Computed values

PdIrO4 [P2/m] | r2SCAN meta-GGA | magnetic moment: 0.0 μ_B/atom
MgZrN2 [P63/mmc] | HSE06 hybrid DFT | computed direct band gap: 2.08 eV | computed band-gap energy (incl. SOC): 1.10 eV